{"formula": "InAl₃As₄", "sg": "P-43m", "case": "substitutional Si impurity at the In site, alloy with an ordered atomic arrangement", "xc": "DD-RSH-CAM", "d_min(Si–As), q = -1 [Å]": 2.41, "Δr(Si) from the lattice site, q = -1 [Å]": 1.36}